Au4InSb3 in Cm, No. 8 by TM (remark: doubtful: it includes the strain energy of another functional's geometry) -> formation energy -0.05 eV per atom